Task: estimate the r2SCAN+D3(BJ) result for C5H8Cl8V2O5 (P21/c).
Answer: ρ_calc 2.111 g/cm³, ⟨d_NN⟩ 1.519 angstrom, a-axis length 8.729 angstrom, b-axis lattice constant 14.66 angstrom, lattice constant c 13.53 angstrom and interaxial angle β in the conventional cell 104.2 degrees

Task: estimate the r2SCAN+D3(BJ) result for 1T-ZrSe2 (P-3m1).
Answer: ρ_calc 5.405 g/cm³, ⟨d_NN⟩ 2.689 angstrom, a-axis length 3.785 angstrom, lattice constant c 6.169 angstrom and mean Se-site bond distance (CN = 3) 2.689 angstrom
Experiment gives it a density of 5.48 g/cm³ (hexagonal) and a = 3.774 Å (CdI2 type).

Q: What does DFT-r2SCAN give for Hf7AlC2N2 (Pmm2)?
A: The ρ_calc is 12.06 g/cm³, the ⟨d_NN⟩ is 2.182 angstrom, the a-axis length is 3.267 angstrom, the b-axis lattice constant is 7.585 angstrom, the lattice constant c is 7.380 angstrom and the mean Al-site bond distance (CN = 3) is 2.060 angstrom.

Task: estimate the DFT-r2SCAN result for MgPb3Se2Te2 (Cmm2).
Answer: ρ_calc 6.964 g/cm³, ⟨d_NN⟩ 2.832 angstrom, a-axis length 8.909 angstrom, b-axis lattice constant 12.12 angstrom, lattice constant c 4.679 angstrom and mean Pb-site bond distance (CN = 4) 3.126 angstrom